Formula & Symmetry & System & Functional & Work function [eV] \\
\hline
YPd$_4$Sb$_2$ (001) & P4$_2$/mnm & 8.6 Å film & r²SCAN & 4.54 \\
Y$_5$SnS$_4$ (110) & I4/m & 12.5 Å film & GGA-PBEsol & 2.39 \\